When a tetragonal Zr2TiNi(110) slab [P4mm] (slab thickness = 4.4 Å) is calculated with vdW-DF3-opt2, the calculated electronic band gap is 0.0 eV.

When the (100) surface of YNiP2 [I-4m2] (9.4 Å film) is calculated with HSE06, the calculated electronic band gap is 0.0 eV.